Computed values

Ca6ZnAl (space group I4/mmm), (100) surface, 10.5 Å film by GGA-PBEsol → average DOS within approximately ±0.2 eV of the Fermi level 0.863 states/eV per atom
SrYSb (space group I4/mmm), (001) facet, slab thickness = 8.6 Å by LDA → average DOS within approximately ±0.2 eV of the Fermi level 0.990 states/eV per atom
MgSc2Pd3 (space group P4/mmm), (101) facet, slab thickness = 9.3 Å by r²SCAN → average DOS within approximately ±0.2 eV of the Fermi level 0.521 states/eV per atom
Ca3Mg4Y2, (0001) film, about 10 Å thick (on the ordered crystal's own axes), with Sr for the outermost Ca by r²SCAN → average DOS within approximately ±0.2 eV of the Fermi level 1.008 states/eV per atom